Calculated properties

crystal; system; method; remark; result
hydroxylated α-cristobalite SiO₂(101) with 4.9 single silanols per nm²; "reaction O-Hf(NEtMe)3* + NH3 → O-Hf(NH2)(NEtMe)2* + HNEtMe (co-reactant's ligand exchange; following O-H* + Hf(NEtMe)4 → O-Hf(NEtMe)3* + HNEtMe; the grafted Hf is bonded to one O and one OH of the surface), A = 1.63 nm² per surface cell"; RPBE//r2SCAN+rVV10; "not checked against measurements; includes a rearrangement after desorption; other bonds change too"; desorption energy E_des (gaseous product) -2.09 eV
β-Si3N4(0001) with 6.0 NH2 and 6.0 NH per nm²; reaction N-H* + Hf(NEt2)4 → N-Hf(NEt2)3* + HNEt2 (first ligand exchange), 1.50 nm² cell; r2SCAN+rVV10; "not checked against measurements; includes a rearrangement after desorption"; desorption energy E_des (gaseous product) -0.56 eV
bare anatase TiO2(101); "etch step *Ti + *OH + HF(g) → *Ti-F + H2O(g) (HF turning OH into H2O; once the site has reacted with 1 HF), 1.16 nm² cell"; RPBE//r2SCAN+rVV10; "not checked against measurements; a better way to the gas may need less"; desorption energy of the product molecule 0.18 eV
H-covered Si(001)-2×1, with its top three layers of Ge; "reaction H* + H* → H2(g) (recombinative desorption; both atoms leave one Ge atom) with both atoms from the first of two neighbouring top atoms that aren't dimerised (GeH-H and GeH-H), A = 2.36 nm² per surface cell"; r2SCAN+rVV10; "not checked against measurements; includes a rearrangement after desorption"; desorption energy E_des (gaseous product) -0.23 eV
Nb(110) + 3.3 Cl nm⁻² (terrace); etch step *NbCl + *Cl → NbCl2(g) (the Nb is an adatom, and takes Cl from the terrace), surface area of 1.23 nm² per cell; rev-vdW-DF2//r2SCAN+rVV10; "not checked against measurements; the open-shell product is less sure"; "desorption energy of the product molecule 5.06 eV; desorption energy of the gaseous product from its lowest adsorbed form found 5.23 eV"
aminated (001) monoclinic HfO₂ covered by 3.8 bridging NH₂ and 3.8 bridging OH per square nanometre; etch step *Hf + *NH2 + HI(g) → *Hf-I + NH3(g) (HI turning NH2 into NH3), surface area of 1.06 nm² per cell; HSE06-D3(BJ)//r2SCAN+rVV10; "not checked against measurements; a better way to the gas may need less; the surface is metastable, as it has a lower form"; desorption energy of the product molecule 1.18 eV
ZrF₄ (β polymorph), (100) surface; "ligand transfer F* + BCl3 → Cl* + BFCl2, which hands Cl to a top Zr atom (originally bonded to 6 F; already with 2 Cl in place of as many F), surface area of 1.54 nm² per cell"; HSE06-D3(BJ)//r2SCAN+rVV10; "not checked against measurements; includes a rearrangement after desorption; other bonds change too"; desorption energy of the product molecule -0.74 eV
Ge(100)-2×1 covered by OH and H (one each per dimer), same-side OH arrangement along the dimer row; reaction O-H* + SiH3(NiPr2) → O-SiH3* + HNiPr2 (first ligand exchange), A = 1.28 nm² per surface cell; ωB97M-V//r2SCAN+rVV10 with a CCSD(T) cluster correction; "not checked against measurements; includes a rearrangement after desorption; the by-product is still bonded"; desorption energy E_des (gaseous product) -0.16 eV
NH₂/H-terminated AlN(101̄0), with one NH₂ per surface Al and one H per surface N; reaction N-H* + ZrCp(NMe2)3 → N-Zr(C5H5)(NMe2)2* + HNMe2 (first ligand exchange), A = 0.93 nm² per surface cell; rev-vdW-DF2//r2SCAN+rVV10; "not checked against measurements; includes a rearrangement after desorption"; desorption energy E_des (gaseous product) -0.34 eV
hydroxylated (0001) surface of hexagonal La₂O₃ with 10.0 OH groups per nm²; reaction O-H* + Ta(NtBu)(NEt2)3 → O-Ta(NtBu)(NEt2)2* + HNEt2 (first ligand exchange), A = 1.20 nm² per surface cell; RPBE//r2SCAN+rVV10; "not checked against measurements; includes a rearrangement after desorption"; desorption energy E_des (gaseous product) -2.07 eV
H-covered Si(001)-2×1; "reaction H* + H* → H2(g) (recombinative desorption; both atoms leave one Ge atom) with both atoms from the first of two neighbouring top atoms that aren't dimerised (GeH-H and GeH-H), 2.36 nm² cell"; ωB97M-V//r2SCAN+rVV10; "not checked against measurements; includes a rearrangement after desorption"; desorption energy E_des (gaseous product) -0.15 eV
α-Al₂O₃(0001), hydroxylated, 15.3 bridging OH groups/nm²; reaction O-H* + RuCp2 → O-Ru(C5H5)* + CpH (first ligand exchange), A = 1.37 nm² per surface cell; rev-vdW-DF2//r2SCAN+rVV10; "not checked against measurements; includes a rearrangement after desorption"; desorption energy E_des (gaseous product) -0.84 eV